[r2SCAN] Sr2SiTeSe3 (space group P21/m): mean distance from the Sr site to its 11 nearest neighbours = 3.514 Å